DFT results

- Zr adatom on Nb(110): r²SCAN+rVV10 d(ad–Nb), shortest, most stable site 2.60 Å, height h at the preferred adsorption site, above the top atom of the clean surface 1.96 Å, net Bader charge at the lowest-energy adsorption site 0.40 e, absolute value of the Hirshfeld-projected spin moment on the adatom, most stable site 0.00 μB